Calculated properties

LaPdSn (Pnma), r2SCAN structure, axes b < a < c / r2SCAN + spin-orbit coupling + Boltzmann transport with a constant mean free path (remark: not checked against measurements) / transverse orbital magnetoresistance Δρ/ρ at Bλ = 100 T nm (averaged over three axes) 3.8 % / transverse orbital magnetoresistance Δρ/ρ at Bλ = 1000 T nm (averaged over three axes) 82 % / longitudinal orbital magnetoresistance Δρ/ρ at Bℓ = 100 T nm, averaged over three axes 1.2 % / longitudinal orbital magnetoresistance Δρ/ρ at Bℓ = 1000 T nm, averaged over three axes 17 %
In₂AuNa (Cmcm), at the r2SCAN equilibrium geometry, lattice constants ordered a < c < b / HSE06 + Boltzmann transport with a constant mean free path (remark: not checked against measurements) / transverse orbital magnetoresistance Δρ/ρ at Bλ = 100 T nm (averaged over three axes) 2.9 % / transverse orbital magnetoresistance Δρ/ρ at Bλ = 1000 T nm (averaged over three axes) 57 % / longitudinal orbital magnetoresistance Δρ/ρ at Bℓ = 100 T nm, averaged over three axes 1.4 % / longitudinal orbital magnetoresistance Δρ/ρ at Bℓ = 1000 T nm, averaged over three axes 27 %
Pt₂YSi₂ (I4/mmm), r2SCAN-relaxed structure / HSE06 + Boltzmann transport with a constant mean free path (remark: not checked against measurements) / transverse orbital magnetoresistance Δρ/ρ at Bλ = 100 T nm (averaged over three axes) 0.90 % / transverse orbital magnetoresistance Δρ/ρ at Bλ = 1000 T nm (averaged over three axes) 30 % / longitudinal orbital magnetoresistance Δρ/ρ at Bℓ = 100 T nm, averaged over three axes 0.32 % / longitudinal orbital magnetoresistance Δρ/ρ at Bℓ = 1000 T nm, averaged over three axes 11 %
Sn₂Al₂Ba₃ (Immm), relaxed using the r2SCAN functional, a the shortest axis and c the longest / r2SCAN + spin-orbit coupling + Boltzmann transport with a constant mean free path (remark: not checked against measurements) / transverse orbital magnetoresistance Δρ/ρ at Bλ = 100 T nm (averaged over three axes) 0.93 % / transverse orbital magnetoresistance Δρ/ρ at Bλ = 1000 T nm (averaged over three axes) 44 % / longitudinal orbital magnetoresistance Δρ/ρ at Bℓ = 100 T nm, averaged over three axes 0.23 % / longitudinal orbital magnetoresistance Δρ/ρ at Bℓ = 1000 T nm, averaged over three axes 6.5 %
InRhLa (P6̄2m), r2SCAN-relaxed structure / r2SCAN + spin-orbit coupling + Boltzmann transport with a constant mean free path (remark: not checked against measurements) / transverse orbital magnetoresistance Δρ/ρ at Bλ = 100 T nm (averaged over three axes) 2.9 % / transverse orbital magnetoresistance Δρ/ρ at Bλ = 1000 T nm (averaged over three axes) 65 % / longitudinal orbital magnetoresistance Δρ/ρ at Bℓ = 100 T nm, averaged over three axes 1.7 % / longitudinal orbital magnetoresistance Δρ/ρ at Bℓ = 1000 T nm, averaged over three axes 31 %
CrSi2-type Sn₂Hf, r2SCAN-relaxed structure / HSE06 + Boltzmann transport with a constant mean free path (remark: not checked against measurements) / transverse orbital magnetoresistance Δρ/ρ at Bλ = 100 T nm (averaged over three axes) 1.1 % / transverse orbital magnetoresistance Δρ/ρ at Bλ = 1000 T nm (averaged over three axes) 43 % / longitudinal orbital magnetoresistance Δρ/ρ at Bℓ = 100 T nm, averaged over three axes 0.72 % / longitudinal orbital magnetoresistance Δρ/ρ at Bℓ = 1000 T nm, averaged over three axes 20 %
TiAl3-type Ga₃Ta, r2SCAN-relaxed structure / PBEsol + Boltzmann transport with a constant mean free path (remark: not checked against measurements) / transverse orbital magnetoresistance Δρ/ρ at Bλ = 100 T nm (averaged over three axes) 4.4 % / transverse orbital magnetoresistance Δρ/ρ at Bλ = 1000 T nm (averaged over three axes) 110 % / longitudinal orbital magnetoresistance Δρ/ρ at Bℓ = 100 T nm, averaged over three axes 1.7 % / longitudinal orbital magnetoresistance Δρ/ρ at Bℓ = 1000 T nm, averaged over three axes 18 %
C15 Os₂La, r2SCAN-relaxed structure / LAK + Boltzmann transport with a constant mean free path (remark: not checked against measurements) / transverse orbital magnetoresistance Δρ/ρ at Bλ = 100 T nm (averaged over three axes) 1.6 % / transverse orbital magnetoresistance Δρ/ρ at Bλ = 1000 T nm (averaged over three axes) 31 % / longitudinal orbital magnetoresistance Δρ/ρ at Bℓ = 100 T nm, averaged over three axes 1.1 % / longitudinal orbital magnetoresistance Δρ/ρ at Bℓ = 1000 T nm, averaged over three axes 27 %